Simulation summary

At the vdW-DF-cx level, the (110) surface of NiRu intermetallic (P4/mmm, tetragonal) (5.4 Å film) (remark: doubtful: it includes the strain energy of another functional's geometry) shows a specific surface energy of 3.1 J/m^2.
According to DFT (PBE), hcp elemental lead(0001) (8.9 Å film) has a specific surface energy of 0.4 J/m^2. In the lab, Pb (fcc, Fm-3m) shows a mean surface energy of 0.61 J/m² (value for 0 K).
According to r2SCAN meta-GGA, CuPt-ordered GaAs$_{0.5}$Sb$_{0.5}$(11-20) (10.4 Å film) has a specific surface energy of 0.6 J/m^2.
According to DFT-LDA, the (11-20) surface of indium gallium magnesium oxide InGaMgO$_{4}$ (R3m, rhombohedral) (5.0 Å film) (remark: doubtful: it includes the strain energy of another functional's geometry) has a specific surface energy of 1.5 J/m^2.
According to r2SCAN meta-GGA, CN$_{2}$Ti$_{3}$(100) (C2/m, monoclinic) (13.5 Å film) has a specific surface energy of 3.5 J/m^2.
According to vdW-DF-cx, hexagonal magnesium diboride(11-20) (6.1 Å film) (remark: doubtful: it includes the strain energy of another functional's geometry) has a specific surface energy of 2.9 J/m^2.
At the DFT (PBEsol) level, the (11-20) surface of calcium cadmium zinc antimonide CaCdZnSb$_{2}$ (P3m1, trigonal) (4.5 Å film) shows a specific surface energy of 0.5 J/m^2.
At the SevenNet-0 (machine-learned potential) level, LiMgPdSn-type CoFeSiV(110) (8.0 Å film) shows a specific surface energy of 1.6 J/m^2.
At the revPBE level, α-dilithium oxide(111) (16.0 Å film) (remark: doubtful: it includes the strain energy of another functional's geometry) shows a specific surface energy of 0.4 J/m^2.
At the DFT (PBE) level, the (010) surface of tantalum niobium carbide Ta$_{5}$NbC$_{6}$ (C2/m, monoclinic) (9.5 Å film) shows a specific surface energy of 3.3 J/m^2.
At the EAM (force field) level, the (110) surface of B2 NiAl (Pm-3m) (10.0 Å film) shows a specific surface energy of 1.9 J/m^2.
According to DFT (PBE), the (100) surface of TiW intermetallic (Cmmm, orthorhombic) (7.8 Å film) (remark: doubtful: it includes the strain energy of another functional's geometry) has a specific surface energy of 2.6 J/m^2.
According to PW91, rock salt stannous selenide(001) (Fm-3m, cubic) (17.8 Å film) (remark: doubtful: it includes the strain energy of another functional's geometry) has a specific surface energy of 0.1 J/m^2.
According to SevenNet-l3i5 (machine-learned potential), the (010) surface of příbramite (copper antimony diselenide) (8.1 Å film) has a specific surface energy of 0.1 J/m^2.
According to vdW-DF-cx, hcp nickel(10-10) (P6$_{3}$/mmc, hexagonal) (10.6 Å film) (remark: doubtful: it includes the strain energy of another functional's geometry) has a specific surface energy of 2.8 J/m^2. Experiment gives Ni (Fm-3m) a mean surface energy of 1.9 J/m² (at high temperature, weighted wire creep).
According to RPBE, the (110) surface of zinc-blende MgSe (F-43m) (12.6 Å film) (remark: doubtful: it includes the strain energy of another functional's geometry) has a specific surface energy of 0.4 J/m^2.